Simulation summary

[DFT (PBEsol)] Nb2TeC in Imm2: computed electronic band gap = 0.00 eV
[SevenNet-0 (machine-learned potential)] barium calcium zirconium oxide (BaCaZr2O6) in Cmmm: volume per atom = 14.6 Å3/atom